{"formula": "orthorhombic CrN", "sg": "#62", "xc": "PBEsol", "ΔHf [eV/atom]": -0.75, "measured": "CrN (Fm-3m): formation enthalpy -29.8 kcal/mol (298 K)"}
{"formula": "BaLa2Co", "sg": "R3m", "xc": "LDA", "remark": "doubtful: it includes the strain energy of another functional's geometry", "ΔHf [eV/atom]": -0.03}
{"formula": "Ti4CrMoCo2", "sg": "Pmma", "case": "2 + 2 superlattice", "xc": "PBEsol", "electronic density of states near the Fermi level (within about 0.4 eV) [states/eV per atom]": 0.978, "electron spin polarization in an energy window around EF [%]": -3.15, "maximum local spin moment [Bohr magnetons]": 0.347}
{"formula": "Cd2Hg2SeTe3", "sg": "P3m1", "case": "2 + 2 superlattice", "xc": "AK13", "hole effective mass (harmonic mean over directions) [m0]": 0.204}
{"formula": "tetragonal RbKCu₂C₄", "sg": "#115", "case": "SL with (m, n) = (1, 1)", "xc": "LDA", "remark": "doubtful: it relaxed to a cell whose proportions differ from the given one's by over 8%", "ΔHf [eV/atom]": 0.41}
{"formula": "Nb2CoIrSi2", "sg": "P-4m2", "case": "2 + 2 superlattice", "xc": "HSE06", "calculated band gap [eV]": 1.27}
{"formula": "W4RuRhAg2", "sg": "P4/mmm", "case": "1 + 1 superlattice", "xc": "rVV10", "electronic density of states near the Fermi level (within about 0.4 eV) [states/eV per atom]": 0.786}
{"formula": "trigonal Ca₂MgH₆", "sg": "#164", "xc": "HSE06", "V/N [Å³/atom]": 10.4}
{"formula": "RbZnAs", "sg": "P63/mmc", "xc": "r2SCAN", "elastic stiffness coefficient c33 [GPa]": 50.33, "elastic stiffness coefficient c44 [GPa]": 15.91, "highest Γ-point phonon frequency of the simulation cell [cm-1]": 236.6, "isotropic Poisson ratio (VRH)": 0.215, "polycrystalline longitudinal sound velocity [km s⁻¹]": 3.949, "transverse acoustic velocity vT in polycrystalline form [km s⁻¹]": 2.380}
{"formula": "cubic Laves phase LaOs₂", "xc": "PBEsol", "ΔHf [eV/atom]": 0.02}
{"formula": "trigonal ZrVPt₄Ga₂", "sg": "#164", "case": "SL with (m, n) = (2, 2)", "xc": "PBEsol", "density [g cm⁻³]": 13.69, "mean NN distance [Å]": 2.596, "lattice constant a [Å]": 4.228, "lattice constant c [Å]": 16.64, "average bond length from Zr to its 14 closest atoms [Å]": 3.025, "average bond length from V to its 14 closest atoms [Å]": 2.921}
{"formula": "monoclinic Sc₃Zr", "sg": "#11", "xc": "PBEsol", "V/N [Å³/atom]": 23.2}
{"formula": "cubic CrRuFeGa", "sg": "#216", "xc": "LDA", "electronic density of states near the Fermi level (within about 0.4 eV) [states/eV per atom]": 0.964, "electron spin polarization in an energy window around EF [%]": 58.88, "maximum local spin moment [Bohr magnetons]": 1.079}
{"formula": "tetragonal Rb₂MnBr₂Cl₂", "sg": "#139", "case": "SL with (m, n) = (1, 1)", "xc": "DD-r2SCANH", "remark": "not the ground state", "maximum local spin moment [Bohr magnetons]": 4.653}
{"formula": "chalcopyrite CdSiAs2", "sg": "I-42d", "xc": "PBEsol", "V/N [Å³/atom]": 23.8}
{"formula": "cubic perovskite CaNbO3", "sg": "Pm-3m", "xc": "HSE06", "remark": "doubtful: it includes the strain energy of another functional's geometry", "ΔHf [eV/atom]": -2.77}